{"compound": "F6 K1 Rh1", "space_group": "R-3, rhombohedral", "system": "P = 5 GPa", "method": "r2SCAN", "remark": "doubtful: the gap is so narrow that the bands may be crossed or inverted", "calculated bandgap [eV]": 0.08}
{"compound": "Cs1 Pb1 Rb1 S4 Th1", "space_group": "P2/m, monoclinic", "method": "HSE06", "calculated bandgap [eV]": 2.62}
{"compound": "Cs2NaRhCl6", "space_group": "Fm-3m", "method": "revTPSS", "calculated bandgap [eV]": 1.53}
{"compound": "Ba1 N2 Sn2", "space_group": "R-3m, rhombohedral", "method": "HSE06+D3(BJ)", "calculated bandgap [eV]": 0.36}
{"compound": "Au1 O2 Sc1", "space_group": "P63/mmc, hexagonal", "system": "ε_biax = +1% in the (0001) plane, all other strains zero", "method": "LDA", "calculated bandgap [eV]": 1.89}
{"compound": "Ca1 Pd2 Ti1", "space_group": "P4/mmm, tetragonal", "method": "PBEsol", "calculated bandgap [eV]": 0.00}
{"compound": "Ta2AlCo5", "space_group": "C222", "system": "-1.2% uniaxial strain along [100]", "method": "PBEsol", "calculated bandgap [eV]": 0.00}
{"compound": "Hg1 O1", "space_group": "I4/m, tetragonal", "system": "using the CdO cell parameters", "experiment": "unstrained Hg1 O1 (Pnma): band gap = 2.19 eV (photoconductivity)", "method": "GLLB-SC", "calculated bandgap [eV]": 1.76}
{"compound": "ordered Mg0.75Hg0.25Se", "space_group": "P-43m, cubic", "system": "ε_biax = +2.4% in the (111) plane, all other strains zero", "method": "MS2", "calculated bandgap [eV]": 1.62}
{"compound": "H4 Mg1 Rb2", "space_group": "I4/mmm, tetragonal", "method": "GW (G₀W₀@r2SCAN)", "calculated bandgap [eV]": 5.71}
{"compound": "Pt2Mo-type MoNi2", "system": "(001) in-plane biaxial strain of -4.5%", "method": "r2SCAN", "calculated bandgap [eV]": 0.00}
{"compound": "ZrNbAs", "space_group": "I4/mmm", "system": "+0.8% biaxial strain in the (001) plane", "method": "HISS", "calculated bandgap [eV]": 0.00}